NiSi [Pnma], N at a vacancy of Ni near Ni on Si's site by PBEsol (remark: not checked against measurements) → formation energy relative to that of off-center N on Si's site -0.20 eV